Q: What does HSE06 give for Si-site Ag in 4H-CSi (4H polytype, charge -2, spin 1/2, on the hexagonal site of Si, about C1 symmetry, nucleus: Si with 4 C at 1.81 to 1.90 Å, 1.81 Å from the atom with the most spin, mean of 2 alike)?
A: The net spin on the atom (in its Voronoi cell) is 0.003 electrons, the net s spin on the atom (in its PAW sphere) is -0.002 electrons, the net p spin on the atom (in its PAW sphere) is -0.004 electrons and the net d spin on the atom (in its PAW sphere) is 0.005 electrons.

Task: estimate the PBEsol on HSE06 geometries result for a pair made of Hf-site Zr and an O vacancy in baddeleyite-type HfO₂ (charge -1, spin 1/2, on the O site with 4 Hf at a mean 2.20 Å, about C1 symmetry, nucleus: Hf with 7 O at 2.05 to 2.26 Å, 3.41 Å from the atom with the most spin).
Answer: net spin on the atom (in its Voronoi cell) 0.006 electrons

Task: estimate the r2SCAN on HSE06 geometries result for a pair made of Hf-site Ta and Zr-site Y in ordered Hf₀.₅Zr₀.₅O₂ in Pc (polar orthorhombic phase, Hf and Zr in alternate (001) planes, charge +1, spin 1/2, about C1 symmetry, nucleus: Hf with 7 O at 2.09 to 2.26 Å, 2.11 Å from the atom with the most spin) (remark: a lower, rearranged state exists).
Answer: net spin on the atom (in its Voronoi cell) -0.011 electrons

Task: estimate the PBEsol on HSE06 geometries result for a pair made of O-site Cl and Zr-site Si in m-O₂Zr (charge 0, spin 1/2, on the O site with 3 Zr at a mean 2.09 Å, about C1 symmetry, nucleus: Zr with 7 O at 2.07 to 2.27 Å, 3.18 Å from the atom with the most spin) (remark: this charge is never the stable one).
Answer: net spin on the atom (in its Voronoi cell) 0.157 electrons

Q: What does r2SCAN on HSE06 geometries give for a pair made of Se at a substitutional site and Zn at a substitutional site in Si (charge +1, spin 1/2, about Cs symmetry, nucleus: Si with 3 Si at 2.32 to 2.35 Å and 1 Zn at 2.40 Å, with the most spin, mean of 2 alike) (remark: probably depends on the cell's size)?
A: The net spin on the atom (in its Voronoi cell) is 0.117 electrons.

Task: estimate the DD-PBE0 on HSE06 geometries result for a pair made of Ga-site Si and H at an interstitial site in GaP (charge +1, spin 1/2, about C3v symmetry, nucleus: Si with 1 H at 1.63 Å and 3 P at 2.24 Å, part of the defect, 3.25 Å from the atom with the most spin) (remark: this charge is never the stable one).
Answer: net spin on the atom (in its Voronoi cell) 0.209 electrons